Simulation summary

| Formula | Case | Method | Remark | Average cation Bader charge in cation layer 13 [e] | Average cation Bader charge in cation layer 14 [e] | Average cation Bader charge in cation layer 15 [e] | Average cation Bader charge in cation layer 16 [e] | Average cation Bader charge in cation layer 17 [e] |
|---|---|---|---|---|---|---|---|---|
| a shorted capacitor of tetragonal (P4mm) PbTiO3 (001) between Pt(001) electrodes | 17 cation planes thick, ending in PbO, at -1% biaxial strain, fcc Pt strained to fit the film, abrupt single-domain model, planes counted from the interface that the polarization points away from | r2SCAN+rVV10 | not checked against measurements | 1.43 | 2.28 | 1.43 | 2.28 | 1.14 |